Within rev-vdW-DF2, the elementary step *SiClI → *SiCl + *I on the Ni/Si-terminated (010) facet of NiSi in the cell setting with b < a < c (remark: this method missed its lab check) is found to have an activation barrier from the adsorbed reactant of 0.21 eV.
Within harmonic transition-state theory on optB88-vdW//rev-vdW-DF2, the reaction CHCCHCHCCH2C* → CCH2CCHCHCC* + H* on Ir(100) (remark: the same calculation in rev-vdW-DF2 missed its lab check on barriers) is found to have a log10 of the forward rate constant in s⁻¹ (200 °C) of 3.4, a log10 of the forward rate constant in s⁻¹ (300 °C) of 5.1, a log10 of the forward rate constant in s⁻¹ (400 °C) of 6.4 and a log10 of the backward rate constant in s⁻¹ (300 °C, per site at unit coverages) of 6.9.
Within r2SCAN meta-GGA, a Zn atom (bonded to 4 O; 2.44 Å from the defect) at an O vacancy holding two H (charge +2; as one H on metal and a hydroxyl; the missing O was bonded to 1 Ga and 3 Zn; nearest metals Ga at 1.7 Å, Zn at 2.1 Å, Zn at 2.3 Å, Zn at 2.9 Å and Ga at 3.4 Å) in amorphous Ga-Zn oxide (Ga:Zn = 1:2) (remark: such values missed their lab check; a learned potential made the glass; the sign means little, as η is near 1) is found to have a quadrupole coupling C_Q of ⁶⁷Zn of 20.1 MHz and a field-gradient asymmetry η of 0.97.
The etch step (*Ge)GeH2F + H2O(g) → *GeH + GeH2F(OH)(g) (H2O breaking the last Ge-Ge back bond) on Ge(111) surface with each topmost Ge atom bonded to one H atom (1.25 nm² cell) was studied in transition-state theory on RPBE//r2SCAN+rVV10 (remark: r2SCAN+rVV10 missed its lab check on barriers), where its log10 of the rate of crossing the barrier in s⁻¹ (from the gas at 1 Torr, per free site, 25 °C) equals -22.6, its log10 of the rate of crossing the barrier in s⁻¹ (from the gas at 1 Torr, per free site, 250 °C) equals -12.0 and its log10 of the rate of crossing the barrier in s⁻¹ (from the gas at 1 Torr, per free site, 600 °C) equals -6.2.
tetragonal (P42/nmc) ZrO$_2$ co-doped with 3.12 at.% Si and 3.12 at.% Ti (cation basis) (stress-free, one quasi-random Zr30SiTiO64 cell) was studied in r2SCAN+rVV10 (remark: this method missed its lab check), where its mean static permittivity (at fixed strain) equals 44.4, its lowest principal static permittivity (at fixed strain) equals 19.6, its middle principal static permittivity (at fixed strain) equals 53.3 and its highest principal static permittivity (at fixed strain) equals 60.4.
Within r2SCAN meta-GGA, an O atom (bonded to 3 In; 2.14 Å from the defect) at interstitial H (charge -1; as a hydroxyl; nearest metals Ga at 2.5 Å, In at 2.6 Å, In at 2.6 Å, Ga at 2.6 Å and In at 3.1 Å) in amorphous indium gallium zinc oxide with an atomic ratio of In:Ga:Zn = 3:1:1 (remark: such values missed their lab check; a learned potential made the glass; metals trap two of the electrons, and in HSE06 such forms are almost never as stable as charge +1) is found to have a quadrupole coupling C_Q of ¹⁷O of 4.15 MHz and a field-gradient asymmetry η of 0.88.
Within HSE06 hybrid DFT, V_O in a-In-Nb-O (In:Nb = 5:1) (remark: a learned potential made the glass; probably too shallow; leaves out levels buried in the valence band; some of its traps are shallow in r2SCAN, and may ionise in a larger cell) is found to have a standard deviation over sites of the filled Kohn-Sham defect level (charge 0) of 0.35 eV.
An ordered monolayer of the carboxylic acid C8H8O2 (R-COOH → RCOO* + ½ H2, R = benzyl) on clean molybdenum (110) surface was studied in rev-vdW-DF2 (remark: this kind of calculation missed its lab check; at one density or more, a carboxylate has bent over, and binds through its carbon too), where its packing density with the lowest energy per molecule (out of 3.58, 4.09 and 4.77) equals 3.58 molecules/nm².
Within r2SCAN meta-GGA, H at an interstitial site in amorphous In-Hf-Zn oxide (In:Hf:Zn = 3:1:2 at. ratio) (charge -1, as a hydroxyl whose O is bonded to In at 2.21 Å, Hf at 2.27 Å, with the next O 2.36 Å from H) (remark: a learned potential made the glass; this method's wavenumbers just missed their lab check) is found to have a harmonic O-H stretch wavenumber of 3788 cm-1, a O-H bond length of 0.963 Å and a Bader charge of H of 0.55 e.
A substitutional cobalt impurity at the aluminum site ($\mathrm{Co_{Al}}$) in AlN (net spin 3 μB at charge -1 and 2 μB at charge -2) was studied in HSE06 hybrid DFT (remark: such energies were too low in their lab check), where its vertical photoionization energy (electron release from charge -2) equals 0.74 eV and its vertical emission energy if radiative (hole capture at charge -2) equals 4.85 eV.
Within r2SCAN on HSE06 geometries, a substitutional antimony impurity at the yttrium site ($\mathrm{Sb_{Y}}$) in cubic Y$_2$O$_3$ (charge -3, spin 1/2, on the Y site with 6 O at a mean 2.28 Å, about C2 symmetry, nucleus: Sb with 2 O at 2.15 to 2.16 Å, part of the defect and with the most spin) (remark: this charge is never the stable one) is found to have a net spin on the atom (in its Voronoi cell) of 0.502 electrons.
Within spin-polarized r2SCAN+rVV10 on geometries relaxed without spin, a shorted capacitor of wurtzite Al0.67Sc0.33N (0001) between VN(001) electrodes (8 cation planes thick, ordered alloy with zigzag chains of the rarer cation, rock-salt VN strained to fit the film, abrupt single-domain model) (remark: the same calculation in r2SCAN+rVV10 missed its lab check; sensitive to spin; includes any change in the interface's bonding) is found to have a change in the electron barrier on polarization switching (pointing away from the electrode minus toward it) of 0.97 eV.
An ordered monolayer of the silanetriol C8H20O3Si (O-H* + R-Si(OH)3 → O-Si(OH)2R* + H2O, R = octyl) on hydroxylated rutile SnO2(110), with 4.7 terminal OH and 4.7 bridging OH per nm² was studied in optB88-vdW on rev-vdW-DF2 geometries (remark: not checked against measurements; sensitive to the slab's thickness; the silanes aren't cross-linked; a small difference, which magnifies errors), where its reaction energy per added molecule (on going from 3.11 to 4.66 per nm², negative if favourable) equals -0.6 eV.
Within rev-vdW-DF2, an ordered monolayer of the sulfonic acid C18H38O3S (R-SO3H → RSO3* + H*, R = octadecyl, H* on a surface anion) on bare tetragonal SrTiO3(001), SrO-ended (3.3 molecules per nm², 1 per cell) (remark: this kind of calculation missed its lab check; such tilts were far too large) is found to have a tilt of the tails from the surface normal of 55 degrees.
the aqueous cleavage of the B-O bond of B(OH)2-OSi(OH)3 (a cluster model of borosilicate glass) by HF (1 further explicit water, etchant at 1 mol/L, associative path) was studied in r2SCAN-D4/SMD//B3LYP-D4 (remark: this method missed its lab check; the change with temperature is unreliable), where its log10 of the Eyring rate per bond in s⁻¹ (80 °C, 1 mol/L of etchant) equals 2.5.
Within optB86b-vdW on r2SCAN geometries, In migration by the vacancy mechanism in TiSi2 [Cmcm] (on Si's site, paired with a vacancy of Si, axes a < c < b) (remark: not checked against measurements) is found to have a solute-vacancy binding energy (positive if they attract) of 0.21 eV.
A substitutional bismuth impurity at the zinc site ($\mathrm{Bi_{Zn}}$) in zincblende ZnS was studied in HSE06 hybrid DFT, where its emission width at 300 K (hole capture at charge 0) equals 0.45 eV.
Within ωB97M-V/SMD//B3LYP-D4 with no outer waters, [Cr(SO$_4$)(OH)(H$_2$O)$_4$] in aqueous solution (octahedral, quartet, ligand bound by 1 sulfuryl O; ligand, in any protonation state: sulfate) is found to have an intrinsic atomic orbital charge on Cr of 1.53 e, an intrinsic atomic orbital charge on the SO4 ligand of -1.52 e, an intrinsic atomic orbital charge on the hydroxide ligand of -0.56 e, a mean intrinsic atomic orbital charge per water ligand of 0.14 e, an intrinsic atomic orbital charge on the most positive H of 0.445 e and a spin population on Cr of 2.90.
An O atom (bonded to 2 Ga and 1 Zn; 2.35 Å from the defect) at an O vacancy holding two H (charge +2; as one H on metal and a hydroxyl; the missing O was bonded to 2 Ga and 1 Zn; nearest metals Zn at 1.7 Å, Ga at 1.8 Å, Ga at 3.1 Å, Ga at 3.3 Å and Ga at 3.3 Å) in a-Ga-Zn-O (cation ratio Ga:Zn = 2:1) was studied in LAK on r2SCAN geometries (remark: such values missed their lab check; a learned potential made the glass; includes a lasting rearrangement of the glass), where its quadrupole coupling C_Q of ¹⁷O equals -3.67 MHz.
Mn migration by the vacancy mechanism in IrAl [Pm-3m] (on Ir's site, paired with a vacancy of Ir) was studied in PBEsol on r2SCAN geometries (remark: the same calculation in r2SCAN missed its lab check; may not be converged with the cell's size; an upper bound), where its activation energy of diffusion at a fixed vacancy concentration equals 4.84 eV.
interstitial O near the interface of HfO2/SiO2 on Si0.5Ge0.5(001) strained to Si (0.8 Å into the amorphous SiO2 from interface 1, the upper (001) face of Si0.5Ge0.5 against SiO2, bonded to 2 Si at charge 0, bonded to 2 Si at charge -2, Fermi level at the VBM of Si0.5Ge0.5, against O2 molecules) was studied in HSE06 hybrid DFT (remark: one site in one model; its rebonding leaves an atom further out short of a bond; not converged with the cell's size; not checked against measurements), where its formation energy (charge 0) equals -2.25 eV and its formation energy (charge -1) equals -1.70 eV.
Within optB86b-vdW, a bilayer of H-WSeTe (Se-W-Te from the bottom) on H-WSeTe (Te-W-Se from the bottom) in AbA AbA stacking (sites lettered from the bottom, anions in capitals) (remark: not checked against measurements; sensitive to the choice of valence shells) is found to have an energy relative to AbA BcB stacking of 84.61 meV per unit cell and an interlayer spacing between the facing atomic planes of 3.775 Å.
the gas-phase ligand exchange SiH2(CH3)2 + AlH3 → SiH3CH3 + AlH2(CH3) was studied in r2SCAN-D4//ωB97X-D3(BJ) (remark: not checked against measurements), where its reaction enthalpy at 298 K equals -3.0 kJ/mol.
An O atom (bonded to 3 In and 1 Ga; 3.91 Å from the defect) at interstitial H (charge +1; as a hydroxyl; nearest metals In at 2.6 Å, Ga at 2.6 Å, Ga at 2.7 Å, In at 2.9 Å and In at 2.9 Å) in a-In-Ga-O (cation ratio In:Ga = 3:1) was studied in r2SCAN meta-GGA (remark: such values missed their lab check; a learned potential made the glass), where its quadrupole coupling C_Q of ¹⁷O equals -2.02 MHz and its field-gradient asymmetry η equals 0.15.